{"formula": "Ir-Ni-Cu-Ag compound IrNi₆CuAg₄", "sg": "Imm2", "xc": "PET-OMat-S (machine-learned potential)", "incompressibility [GPa]": 152}
{"formula": "ScBi₂SbTe₆", "sg": "Pm", "case": "substitutional Se impurity at the Te site (site 1 of 6), 1 in 24", "xc": "HSE06+D3(BJ)", "ΔE_sub [eV]": -0.46}
{"formula": "Co-In compound CoIn₂", "sg": "Fddd", "case": "(010) facet, 9.4 Å film", "xc": "hybrid DFT (HSE06)", "calculated band gap [eV]": 0.00}
{"formula": "Ni-Al compound Ni₅Al", "sg": "Cmmm", "case": "substitutional Cu impurity at the Ni site (site 2 of 3), 1 in 30", "xc": "hybrid DFT (HSE06)", "remark": "doubtful: the cells may be in different spin or electronic states, so their differences needn't come from the stated change", "DOS near E_F (about ±0.4 eV) [states/eV per atom]": 0.271, "spin polarisation in the vicinity of the Fermi level [%]": -13.92, "total magnetic moment per cell [μ_B]": 17.59, "maximum local spin moment [μ_B]": 0.876}